[TASK] an O vacancy near the interface of amorphous Al2O3 on bixbyite In2O3(001), 7.2 Å into the bixbyite In2O3 from interface 2, at a site bonded to 4 In (remark: one site in one model; the same calculation in HSE06 missed its lab check): +2/+1 transition level above the VBM of bixbyite In2O3 = 2.44 eV, +1/0 transition level above the VBM of bixbyite In2O3 = 2.38 eV